First-principles data

crystal, symmetry, functional, result
MoCd2LiF8, Cmmm, r2SCAN+U, "electrons per atom (filled shells, Cd 4d) 9.9; band centre from the valence band top (filled shells, Cd 4d) -6.83 eV; electrons per atom (filled shells, Mo 4d) 3.8; band centre from the valence band top (filled shells, Mo 4d) -2.31 eV; electrons per atom (filled shells, F 2p) 5.7; band centre from the valence band top (filled shells, F 2p) -4.05 eV"
ZnMgSr, P4/nmm, r2SCAN meta-GGA, bulk modulus 30 GPa
Al2NiTi6, P-62m, r2SCAN meta-GGA, wavelength (dip in reflectance) 420 nm; reflectance (dip in reflectance) 49 %
Zn2Pt3Hf2, C2/m, r2SCAN meta-GGA, states at the Fermi level 0.31 per eV per atom
Al2V3TiC2, P3m1, r2SCAN meta-GGA, colour CIELAB (L*) 73; colour CIELAB (a*) -1; colour CIELAB (b*) -1; colour CIELAB (C*) 1
Al5Cu4Sr2, Fmmm, r2SCAN meta-GGA, mean Bader basin volume (Sr) 18.9 Å³; mean Bader basin volume (Cu) 24.0 Å³; mean Bader basin volume (Al) 15.1 Å³
PbKBr3, Cmcm, r2SCAN+rVV10 shifted to the HSE06 gap, refractive index at long wavelengths 2.02; electronic permittivity 4.07; refractive index at 589 nm 2.10; birefringence at long wavelengths 0.019; birefringence at 589 nm 0.032; Abbe number 16
RbPaI6, C2/m, r2SCAN+rVV10 shifted to the HSE06 gap, refractive index at long wavelengths 2.07; electronic permittivity 4.30; refractive index at 589 nm 2.25; birefringence at long wavelengths 0.019; birefringence at 589 nm 0.027; onset of direct absorption at 1 per μm 2.52 eV